compound  space group  theory  powder d [pm/V]  largest d with pump and harmonic polarised alike [pm/V]  Miller ratio [pm/V]
CaBi₄S₇  #8  r²SCAN  46.8  76.3  0.062
Ag₂HPO₄  #151  r²SCAN  0.92  1.33  0.059